formula, space group, case, functional, calculated maximum bandgap in the neighbourhood of the Fermi energy [eV], total spin magnetic moment of the cell [Bohr magnetons], largest on-site spin moment [Bohr magnetons]
Ba2LaO6Ta, R-3, "Y_Ta, site fraction 1/4", DSH, 3.171, 2, 0.317